Calculated properties

compound	case	theory	remark	result
N on O's site in amorphous In-Zn oxide (In:Zn = 1:2)	at an O site originally bonded to Zn at 2.00 Å, In at 2.08 Å, Zn at 2.09 Å, In at 2.09 Å	DD-PBE0	a learned potential made the glass; not checked against measurements, and a related check on crystals missed; a single hole may be bound too weakly; one site in one model; may include the glass's own relaxation; includes a lasting rearrangement of the glass	U_eff -0.54 eV
an interstitial O2 molecule in amorphous In-Ga-Zn oxide (In:Ga:Zn = 3:2:1)	at a site beside a void where it rests at charge 0 as a triplet O2 molecule, with O bonded to no metal, and O bonded to no metal	hybrid DFT (HSE06)	a learned potential made the glass; not checked against measurements, and a related check on crystals missed; one site in one model	U_eff 0.66 eV
interstitial H near the interface of SiO2 on Si(001)	7.1 Å into the Si from interface 1, bonded to 2 Si at charge +1, bonded to 1 Si at charge -1	hybrid DFT (HSE06)	one site in one model; its depth differs with its charge; this method missed its lab check	U_eff = E(q+1) + E(q−1) − 2E(q) at q = 0 -0.26 eV
N on O's site in amorphous Ga-Zn oxide (Ga:Zn = 1:5)	at an O site originally bonded to Zn at 1.88 Å, Zn at 1.90 Å, Ga at 1.98 Å	HSE06 (relaxed in HSE06)	a learned potential made the glass; not checked against measurements, and a related check on crystals missed; one site in one model; includes a lasting rearrangement of the glass	U_eff -0.30 eV
N vacancy near the interface of Si₃N₄ deposited on the polar faces of Al₀.₂₅Ga₀.₇₅N	1.4 Å into the amorphous Si3N4 from interface 2, the N face, (000-1), of Al0.25Ga0.75N against Si3N4, at a site bonded to 3 Si	HISS	one site in one model; not converged with the cell's size; the same calculation in HSE06 missed its lab check	U_eff = E(q+1) + E(q−1) − 2E(q) at q = 0 -1.08 eV
an O vacancy near the interface of amorphous HfO2 on amorphous InGaZnO4	2.4 Å into the amorphous InGaZnO4 from interface 1, at a site bonded to 1 Ga + 2 In + 1 Zn	DFT (r2SCAN)	one site in one model; includes a wider rearrangement of the stack; not converged with the cell's size; a lower structure may be missing; the same calculation in HSE06 missed its lab check	U_eff = E(q+1) + E(q−1) − 2E(q) at q = +1 -1.01 eV
C-for-Si substitution in the near-interface region of SiO₂ on polar-oriented 4H-SiC	0.8 Å into the 4H-SiC from interface 1, the Si face, (0001), of 4H-SiC against SiO2, at a site bonded to 3 C + 1 O	HISS	one site in one model; includes a wider rearrangement of the stack; its depth differs with its charge; the same calculation in HSE06 missed its lab check	U_eff = E(q+1) + E(q−1) − 2E(q) at q = +1 -0.43 eV; U_eff = E(q+1) + E(q−1) − 2E(q) at q = 0 2.79 eV
oxygen vacancy near the a-SiO₂/a-InGaZnO₄ interface (model 2)	5.7 Å into the amorphous SiO2 from interface 1, at a site bonded to 2 Si	TASK	one site in one model; the same calculation in HSE06 missed its lab check	U_eff = E(q+1) + E(q−1) − 2E(q) at q = +1 -2.68 eV
O_i in a-In-Ga-Zn-O (In:Ga:Zn = 2:1:1)	at a site where it rests at charge 0 as a peroxide ion, with O bonded to In at 2.19 Å, In at 2.19 Å, and O bonded to Zn at 1.94 Å, Zn at 2.04 Å	DFT (r2SCAN)	a learned potential made the glass; not checked against measurements, and a related check on crystals missed; a single hole may be bound too weakly; one site in one model	U_eff -0.03 eV
an N vacancy near the interface of Si3N4 on Si(111)	1.2 Å into the amorphous Si3N4 from interface 2, at a site bonded to 3 Si	hybrid DFT (HSE06)	one site in one model; this method missed its lab check	U_eff = E(q+1) + E(q−1) − 2E(q) at q = 0 0.50 eV
self-trapped-hole peroxide state (q = +2) in a-In-Ga-Zn-O with In:Ga:Zn = 1:1:2	on atoms within a few Å of an O site at the top of the valence band, originally bonded to Zn at 1.93 Å, Zn at 1.97 Å, Zn at 1.98 Å, Zn at 2.04 Å	HISS	a learned potential made the glass; not checked against measurements, and a related check on crystals missed; a single hole may be bound too weakly; one site in one model	U_eff -1.18 eV
an interstitial O2 molecule in amorphous In-Ga-Zn oxide (In:Ga:Zn = 3:1:1)	at a site beside a void where it rests at charge 0 as a triplet O2 molecule, with O bonded to no metal, and O bonded to no metal	hybrid DFT (HSE06)	a learned potential made the glass; not checked against measurements, and a related check on crystals missed; one site in one model	U_eff 0.56 eV
peroxide O-O bond arising from self-trapping of holes (net charge +2) in the amorphous InGaZnO₄ network	on atoms within a few Å of an O site at the top of the valence band, originally bonded to Zn at 1.89 Å, Zn at 1.98 Å, Zn at 2.00 Å, Zn at 2.00 Å	HISS	a learned potential made the glass; not checked against measurements, and a related check on crystals missed; a single hole may be bound too weakly; one site in one model	U_eff -1.00 eV
(O₂)_i in a-InZnO (In:Zn = 2:1)	at a site beside a void where it rests at charge 0 as a triplet O2 molecule, with O bonded to no metal, and O bonded to no metal	DD-PBE0	a learned potential made the glass; not checked against measurements, and a related check on crystals missed; one site in one model	U_eff 0.60 eV
an O vacancy near the interface of Al2O3 on 4H-SiC(0001)	3.1 Å into the amorphous Al2O3 from interface 2, the C face, (000-1), of 4H-SiC against Al2O3, at a site bonded to 3 Al	DFT (r2SCAN)	one site in one model; a nearby site is lower; a lower state of another sort isn't counted; a lower structure may be missing; the same calculation in HSE06 missed its lab check	U_eff = E(q+1) + E(q−1) − 2E(q) at q = +1 0.67 eV
N-doped amorphous In-Zn-O (one N_O, In:Zn = 1:1)	at an O site originally bonded to Zn at 1.95 Å, In at 2.07 Å, Zn at 2.08 Å, In at 2.14 Å	DFT (r2SCAN)	a learned potential made the glass; not checked against measurements, and a related check on crystals missed; a single hole may be bound too weakly; one site in one model	U_eff 0.24 eV
a Ga dangling bond (backed by three N) near the interface of HfO2 on GaN(0001)	0.7 Å into the GaN from interface 1, the Ga face, (0001), of GaN against HfO2	hybrid DFT (HSE06)	one site in one model; this method failed its lab check on Si and SiC	U_eff = E(q+1) + E(q−1) − 2E(q) at q = 0 0.42 eV
O₂ as a molecular interstitial in an amorphous In₂O₃ matrix	at a site beside a void where it rests at charge 0 as a triplet O2 molecule, with O bonded to In at 2.62 Å, In at 2.64 Å, and O bonded to no metal	HISS	a learned potential made the glass; not checked against measurements, and a related check on crystals missed; one site in one model	U_eff 0.80 eV
O_i in a-In-Ga-Zn-O (In:Ga:Zn = 2:3:1)	at a site where it rests at charge 0 as a peroxide ion, with O bonded to Ga at 1.94 Å, In at 2.25 Å, Ga at 2.29 Å, and O bonded to In at 2.21 Å, In at 2.35 Å	DFT (r2SCAN)	a learned potential made the glass; not checked against measurements, and a related check on crystals missed; a single hole may be bound too weakly; one site in one model; a lower form of another sort isn't counted	U_eff -0.78 eV
O vacancy near the amorphous HfO₂/amorphous SiO₂ interface	3.1 Å into the amorphous SiO2 from interface 1, at a site bonded to 2 Si	DFT (r2SCAN)	one site in one model; the same calculation in HSE06 missed its lab check	U_eff = E(q+1) + E(q−1) − 2E(q) at q = +1 -0.87 eV; U_eff = E(q+1) + E(q−1) − 2E(q) at q = 0 2.68 eV; U_eff = E(q+1) + E(q−1) − 2E(q) at q = -1 0.63 eV
near-interface N vacancy in SiO₂/GaN(11̄00)	6.2 Å into the GaN from interface 2, at a site bonded to 4 Ga	hybrid DFT (HSE06)	one site in one model; this method missed its lab check	U_eff = E(q+1) + E(q−1) − 2E(q) at q = +2 -0.05 eV; U_eff = E(q+1) + E(q−1) − 2E(q) at q = +1 2.67 eV; U_eff = E(q+1) + E(q−1) − 2E(q) at q = 0 0.13 eV
N on O's site in amorphous In-Ga-Zn oxide (In:Ga:Zn = 2:1:2)	at an O site originally bonded to Ga at 1.82 Å, In at 2.17 Å, In at 2.27 Å, In at 2.31 Å	hybrid DFT (HSE06)	a learned potential made the glass; not checked against measurements, and a related check on crystals missed; a single hole may be bound too weakly; one site in one model	U_eff -0.38 eV
self-trapped-hole peroxide state (q = +2) in a-In-Ga-Zn-O with In:Ga:Zn = 1:3:6	on atoms within a few Å of an O site at the top of the valence band, originally bonded to Zn at 1.87 Å, Zn at 1.91 Å, Zn at 1.92 Å	HSE06 (relaxed in HSE06)	a learned potential made the glass; not checked against measurements, and a related check on crystals missed; one site in one model	U_eff 0.35 eV
O_i in a-In-Ga-Zn-O (In:Ga:Zn = 10:1:1)	at a site where it rests at charge 0 as a peroxide ion, with O bonded to Ga at 1.86 Å, In at 2.40 Å, and O bonded to Zn at 2.19 Å, In at 2.20 Å, In at 2.22 Å	HISS	a learned potential made the glass; not checked against measurements, and a related check on crystals missed; a single hole may be bound too weakly; one site in one model	U_eff 0.41 eV
substitutional N at the O site in a-InGaZnO with In:Ga:Zn = 5:1:3	at an O site originally bonded to Ga at 1.92 Å, Zn at 2.14 Å, In at 2.26 Å, In at 2.28 Å	hybrid DFT (HSE06)	a learned potential made the glass; not checked against measurements, and a related check on crystals missed; a single hole may be bound too weakly; one site in one model	U_eff -1.07 eV
near-interface O vacancy in Al₂O₃/GaN(0001)	3.6 Å into the amorphous Al2O3 from interface 1, the Ga face, (0001), of GaN against Al2O3, at a site bonded to 3 Al	DFT (r2SCAN)	one site in one model; a lower structure may be missing; the same calculation in HSE06 missed its lab check	U_eff = E(q+1) + E(q−1) − 2E(q) at q = +1 0.10 eV
N on O's site in amorphous In-Ga oxide (In:Ga = 3:1)	at an O site originally bonded to In at 2.14 Å, In at 2.19 Å, In at 2.28 Å	HISS	a learned potential made the glass; not checked against measurements, and a related check on crystals missed; a single hole may be bound too weakly; one site in one model	U_eff -0.34 eV
threefold-coordinated Ga atom with one dangling bond and three N neighbours, near the interface between SiO₂ and the polar faces of Al₀.₂₅Ga₀.₇₅N	0.5 Å into the Al0.25Ga0.75N from interface 1, the metal face, (0001), of Al0.25Ga0.75N against SiO2	DFT (r2SCAN)	one site in one model; the same calculation in HSE06 failed its lab check on Si and SiC	U_eff = E(q+1) + E(q−1) − 2E(q) at q = 0 0.59 eV
a Si dangling bond (backed by two N and one O) near the interface of Si4O5N2 on Si(001)	4.1 Å into the amorphous Si4O5N2 from interface 1	TASK	one site in one model; the same calculation in HSE06 missed its lab check	U_eff = E(q+1) + E(q−1) − 2E(q) at q = 0 1.74 eV
N on O's site in amorphous In-Ga-Zn oxide (In:Ga:Zn = 5:1:6)	at an O site originally bonded to Zn at 2.02 Å, In at 2.14 Å, Zn at 2.24 Å, In at 2.36 Å	DFT (r2SCAN)	a learned potential made the glass; not checked against measurements, and a related check on crystals missed; a single hole may be bound too weakly; one site in one model	U_eff -0.32 eV
two-Hf-backed O dangling-bond trap near the amorphous HfO₂/single-layer MoS₂ interface	1.2 Å into the amorphous HfO2 from interface 1	HISS	one site in one model; the same calculation in HSE06 missed its lab check	U_eff = E(q+1) + E(q−1) − 2E(q) at q = 0 -0.41 eV
an N vacancy near the interface of Al2O3 on Al0.25Ga0.75N(0001)	6.1 Å into the Al0.25Ga0.75N from interface 2, the N face, (000-1), of Al0.25Ga0.75N against Al2O3, at a site bonded to 1 Al + 3 Ga	HISS	one site in one model; the same calculation in HSE06 missed its lab check	U_eff = E(q+1) + E(q−1) − 2E(q) at q = +2 -0.04 eV; U_eff = E(q+1) + E(q−1) − 2E(q) at q = +1 2.87 eV; U_eff = E(q+1) + E(q−1) − 2E(q) at q = 0 0.23 eV